Simulation summary

Q: What does DD-RSH-CAM give for the point defect Ce_Al in Al3YN4 (Cm, No. 8) (an ordered alloy, on the 2a site with 4 N neighbours at a mean 1.96 Å) (remark: less sure for a partly filled d or f shell; a charge may not be stable; not checked against measurements)?
A: The (0/3−) level relative to the valence band maximum is 4.08 eV and the (0/3−) level's depth below the conduction band minimum is 0.18 eV.

Q: What does DFT-HSE06 give for the point defect Cr_Al in Al3GaP4 (P-43m, No. 215) (an ordered alloy) (remark: less sure for a partly filled d or f shell; this method missed its lab check)?
A: The (+/0) level relative to the valence band maximum is 0.45 eV, the (+/0) level's depth below the conduction band minimum is 1.86 eV, the (0/−) level relative to the valence band maximum is 1.29 eV and the (0/−) level's depth below the conduction band minimum is 1.02 eV.

Q: What does DFT-HSE06 give for the point defect Pd_i in bixbyite La2O3 (remark: a lower state may be missing; less sure for a partly filled d or f shell; r2SCAN misplaces the host's 4f levels; a charge may not be stable; the host's gap may be too narrow; this method missed its lab check)?
A: The (2+/+) level relative to the valence band maximum is 2.08 eV, the (2+/+) level's depth below the conduction band minimum is 2.86 eV, the (+/0) level relative to the valence band maximum is 2.10 eV and the (+/0) level's depth below the conduction band minimum is 2.85 eV.

Task: estimate the DD-RSH-CAM result for the point defect Rh_Ga in α-Ga2O3 (remark: less sure for a partly filled d or f shell; the carriers may be the host's own; a charge may not be stable; the host's gap may be too wide).
Answer: (4+/3+) level relative to the valence band maximum 0.73 eV, (4+/3+) level's depth below the conduction band minimum 5.17 eV, (3+/2+) level relative to the valence band maximum 0.98 eV and (3+/2+) level's depth below the conduction band minimum 4.92 eV

Task: estimate the DFT-r2SCAN result for the (C_O + V_O) complex in monoclinic HfO2 (on the O site with 4 Hf neighbours at a mean 2.20 Å and the O site with 3 Hf neighbours at a mean 2.08 Å, net spin 1 μB at charge +1 and 0 μB at charge 0) (remark: one charge is never the lowest (negative U); this method missed its lab check).
Answer: (+/0) level relative to the valence band maximum 1.61 eV and (+/0) level's depth below the conduction band minimum 2.98 eV

Task: estimate the DFT-HSE06 result for a vacancy of B in h-BN (P63/mmc) (net spin 1 μB at charge 0 and 2 μB at charge -1) (remark: may be a broken-symmetry spin state).
Answer: (0/−) level relative to the valence band maximum 1.60 eV and (0/−) level's depth below the conduction band minimum 3.95 eV

Task: estimate the DD-RSH-CAM result for the point defect Cu_Zr in ZrHfO4 (Cmmm, No. 65) (remark: less sure for a partly filled d or f shell; the carriers may be the host's own; a charge may not be stable; this method missed its lab check).
Answer: (3+/+) level relative to the valence band maximum 1.20 eV and (3+/+) level's depth below the conduction band minimum 5.32 eV

Q: What does DD-RSH-CAM give for a vanadium-for-magnesium substitution in Al2MgO4 spinel (Fd-3m, No. 227) (remark: less sure for a partly filled d or f shell; the host's gap may be too wide; this method missed its lab check)?
A: The (3+/2+) level relative to the valence band maximum is 2.04 eV, the (3+/2+) level's depth below the conduction band minimum is 7.19 eV, the (2+/+) level relative to the valence band maximum is 2.75 eV, the (2+/+) level's depth below the conduction band minimum is 6.49 eV, the (+/0) level relative to the valence band maximum is 6.27 eV and the (+/0) level's depth below the conduction band minimum is 2.97 eV.